Task: estimate the r2SCAN meta-GGA result for PtNiCoFe [Pmmm, orthorhombic].
Answer: iron 3d occupation number per atom 6.6, normalized first moment of the occupied Fe 3d projected density of states about E_F -3.39 eV, cobalt 3d occupation number per atom 7.7, normalized first moment of the occupied Co 3d projected density of states about E_F -2.50 eV, nickel 3d occupation number per atom 8.8 and normalized first moment of the occupied Ni 3d projected density of states about E_F -2.01 eV

Q: What does r2SCAN meta-GGA give for Hf3Zn3N [Fd-3m]?
A: The modulus of rigidity (G) is 94.8 GPa, the Young modulus is 235 GPa, the Poisson's ratio (μ) is 0.24, the mass per unit volume is 11.6 g/cm3, the bulk modulus (K) is 150 GPa and the universal elastic anisotropy (A_U) is 0.00.

Q: What does r2SCAN meta-GGA give for Ru2CaC2 [I4/mmm, tetragonal]?
A: The imaginary dielectric function ε_2 (interband only) at 3 eV is 10 and the imaginary dielectric function ε_2 (interband only) at 5 eV is 6.2.

Q: What does r2SCAN meta-GGA give for cubic antiperovskite Mg3AsN?
A: The incompressibility is 95 GPa.

Q: What does r2SCAN meta-GGA give for Mg3Ag2 [I4/mmm]?
A: The intraband plasma frequency is 7.67 eV, the rms band velocity at the Fermi level is 12.7 ×10⁵ m/s, the electrical resistivity times electron MFP is 11.0 ×10⁻¹⁶ Ω m², the plasma frequency along the direction where it is lowest is 7.65 eV, the highest plasma frequency ω_p in any direction is 7.70 eV and the product of bulk resistivity and mean free path (ρ_0λ) along the optimal axis is 10.9 ×10⁻¹⁶ Ω m².

Q: What does r2SCAN meta-GGA give for Na2AgZnF8 [P-1]?
A: The electron effective mass along the c axis is 28 m_0.

Task: estimate the r2SCAN meta-GGA result for CuMgGd [P-62m, hexagonal].
Answer: mean Bader charge on gadolinium atoms 1.23 e, mean Bader charge on magnesium atoms 1.22 e and mean Bader charge on copper atoms -2.45 e

Task: estimate the r2SCAN+U result for NpNaKO3 [P2_1/m, monoclinic].
Answer: average volume per atom 16.5 Å³/atom